DFT results

C18H12N4 [P-1], at 2 GPa; r2SCAN+D3(BJ); d_max from C to its first coordination shell: 1.436 Å; relative volume variation: -11.60 %
trigonal AlFeH₆Na [P312], +1.5% biaxial strain in the (0001) plane; HSE06 hybrid DFT; computed minimum direct band gap: 3.474 eV; E_strain: 1.908 meV/atom; average of the two in-plane principal stresses (tension taken as positive): 2.527 GPa
tetragonal AlPd₆Te [P4/mmm]; PET-OMat-S (machine-learned potential); shear modulus (VRH average): 28.66 GPa; VRH Young's modulus: 79.99 GPa; elastic tensor component C11: 156.8 GPa; elastic tensor component C12: 118.2 GPa; elastic tensor component C13: 110.5 GPa; elastic tensor component C33: 159.6 GPa
CSe2 [P42/mnm]; HSE06+D3; lowest optical phonon frequency at Γ (imaginary shown as negative): 19.03 cm-1
orthorhombic CdO₅Zn₄ [Immm], +3% uniaxial strain along [010]; DFT-LDA; E_strain: 5.191 meV/atom; tension-positive uniaxial stress: 5.316 GPa
orthorhombic Hg₄MgSeTe₄ [Imm2]; HISS+SOC; computed minimum direct band gap: 0.509 eV; hole effective mass mh* harmonically averaged over directions: 0.098 m0
triclinic STe [P1], at 1 GPa; DFT (PBEsol); relative volume variation: -3.743 %
hexagonal yttrium(III) bromide [P6₃/m], on the lattice of CeBr3; r2SCAN meta-GGA; computed minimum direct band gap: 3.805 eV
tetragonal Al₃CoCu₂ [P4/mmm]; PET-OMat-S (machine-learned potential); V/N: 12.7 Å³/atom
orthorhombic Ca₂CoRuSn₄ [Amm2]; DFT (PBEsol); computed electronic band gap: 0.00 eV
tetragonal Al₃Rh₂Ru [P4/mmm]; LAK; computed electronic band gap: 0.00 eV
Fe7Ni [Pmmm], -2.25% biaxial strain in the (001) plane; HSE06 hybrid DFT; computed electronic band gap: 0.00 eV
monoclinic Ag₃Ga₂InSe₆ [C2/m]; vdW-DF (remark: doubtful: it includes the strain energy of another functional's geometry); formation enthalpy: -0.24 eV per atom
monoclinic SeTeZn₂ [Cm], on the lattice of Mn2SeTe; PBE0; computed electronic band gap: 1.86 eV [experiment: unstrained ZnSe0.5Te0.5 (alloy, F-43m): band gap = 2.3 eV]
tetragonal FeMn₃Pt₄ [I4/mmm]; DFT (PBEsol) (remark: not the ground state); elastic tensor component C13: 166.4 GPa; elastic tensor component C33: 277.7 GPa; elastic tensor component C44: 106.8 GPa; max. atomic spin moment ms: 3.607 Bohr magnetons; Poisson's ratio (Hill): 0.312; polycrystalline longitudinal sound velocity: 4.244 km s⁻¹
triclinic C₃₄H₄₂N₆NiS₄ [P1̄], at 3 GPa; rev-vdW-DF2 (remark: doubtful: the cell isn't fully relaxed); computed minimum direct band gap: 0.477 eV